{"formula": "Cu4ZrS4", "sg": "#121", "case": "(001) surface plane, 10.7 Å film", "xc": "HSE06", "EA [eV]": 4.38}
{"formula": "PbSnSSe", "sg": "#160", "case": "(11-20) surface plane, 8.4 Å film", "xc": "r²SCAN", "remark": "doubtful: the cells may differ in a second way, such as a distortion that only some of them made, so their differences needn't come from the stated change", "EA [eV]": 3.36}
{"formula": "LuAlO3", "sg": "Pnma", "case": "(001) surface, 10.2 Å film", "xc": "HSEsol", "EA [eV]": 2.31}
{"formula": "Rb4IrO4", "sg": "#87", "case": "(100) surface plane, 8.2 Å film", "xc": "HSE06", "remark": "not the ground state", "EA [eV]": 1.09}
{"formula": "Na2CdSiSe4", "sg": "#82", "case": "(100) surface plane, 10.0 Å film", "xc": "HSE06", "EA [eV]": 3.14}
{"formula": "Zr2Sn3S3Se7", "sg": "#8", "case": "nanosheet, 1 layer", "xc": "r2SCAN+D3(BJ)", "remark": "doubtful", "EA [eV]": 5.88}
{"formula": "NaCdPS4", "sg": "I-4", "case": "(100) surface, 9.6 Å film", "xc": "TASK", "EA [eV]": 2.59}
{"formula": "ordered Sr0.5Ca0.5CrO4", "sg": "#119", "case": "(100) surface plane, 11.1 Å film", "xc": "HSE06", "EA [eV]": 4.38}
{"formula": "KBiS2", "sg": "P-3m1", "case": "(10-10) surface, 7.0 Å film", "xc": "sX-LDA", "EA [eV]": 3.64}
{"formula": "CdCl2", "sg": "R-3m", "case": "sheet, 2 layers", "xc": "LDA", "EA [eV]": 4.03}
{"formula": "ordered Cd0.4Zn0.6S", "sg": "#5", "case": "(100) surface plane, 4.4 Å film", "xc": "r²SCAN", "EA [eV]": 4.65}
{"formula": "AgCd2GaSe4", "sg": "#8", "case": "(010) surface plane, 10.4 Å film", "xc": "r2SCAN+D4", "EA [eV]": 4.32}
{"formula": "CsBr3", "sg": "Pnma", "case": "(010) surface, 16.4 Å film", "xc": "PBEsol+D3", "EA [eV]": 3.86}
{"formula": "Cs2RbI3", "sg": "Immm", "case": "(100) surface, 8.0 Å film", "xc": "HSE06", "EA [eV]": 1.54}
{"formula": "CdI2", "case": "nanosheet", "xc": "HSE12", "EA [eV]": 3.45}
{"formula": "ordered In0.75Ga0.25P0.25Sb0.75", "sg": "#8", "case": "(010) surface plane, 11.1 Å film", "xc": "HSE06", "EA [eV]": 3.80}
{"formula": "GaAl2As3", "sg": "#31", "case": "(100) surface plane, 6.0 Å film", "xc": "r2SCAN+SOC", "EA [eV]": 4.90}
{"formula": "LiO", "sg": "#187", "case": "(11-20) surface plane, 7.8 Å film", "xc": "HSE12", "EA [eV]": 1.02}
{"formula": "FrOsF6", "sg": "R-3", "case": "(11-20) surface, 12.1 Å film", "xc": "HSEsol", "EA [eV]": 5.25}
{"formula": "CdHgTe2", "sg": "I-42d", "case": "(110) surface, 11.5 Å film", "xc": "EV93", "EA [eV]": 3.70}
{"formula": "MgVO3", "sg": "#63", "case": "(010) surface plane, 20.3 Å film", "xc": "LDA", "EA [eV]": 4.05}
{"formula": "YAgS2", "sg": "#10", "case": "(100) surface plane, 13.0 Å film", "xc": "r2SCAN+SOC", "EA [eV]": 2.66}
{"formula": "CuGaOS", "sg": "#14", "case": "(001) surface plane, 5.9 Å film", "xc": "r2SCAN+SOC", "EA [eV]": 3.55}
{"formula": "Ag2CdSiS4", "sg": "I-42m", "case": "(100) surface, 13.8 Å film", "xc": "PBEsol", "EA [eV]": 5.23}